Computed values

tetragonal Nb3Cu2 (110) surface (space group I4/mmm), thickness t = 9.2 Å by DFT (PBEsol) → density of states within about 0.2 eV of the Fermi energy 0.769 states/eV per atom